V adatom on free-standing O-doped 1H-TaS2 monolayer (one upper-face S replaced by O); r2SCAN+rVV10 on rev-vdW-DF2 geometries (remark: not checked against measurements; noisy, as this method makes the sheet falsely magnetic); barrier to pass through the sheet from where it lands (from above): 2.95 eV; barrier to pass through the sheet from where it lands (from below): 2.69 eV